Within r²SCAN, against HSE06's band edges, Ga on Sn's site in SnGe3O8 in Immm is found to have an acceptor ionization energy of 0.64 eV and a deepest defect transition level, from the nearer of the VBM and CBM of 0.64 eV.

Experimentally, Si3N4 (amorphous) has a band gap of 5.0 eV (approximate value). Within G0W0@r²SCAN, beta-Si$_3$N$_4$ is found to have a calculated G0W0 band gap of 6.74 eV.